Simulation summary

1. bare (110)-oriented tungsten surface, surface W atom (bonded to 10 W, and to Cl of the adsorbate; level with the adsorbate-free surface's top heavy atom; one of 9 alike) beside reacted MoCl5 (split into Cl2Mo (on W) and 3 × Cl (on W)), coverage 0.88 per nm²: PBEsol ΔSCF on r2SCAN+rVV10 geometries (remark: its lab check passed, but had no case like this; other products may be lower) binding energy E_b of the tungsten 4f7/2 level with respect to the Fermi energy after calibration to one experimental line 31.20 eV, E_B(W 4f7/2) − E_B(substrate W 4f7/2) -0.19 eV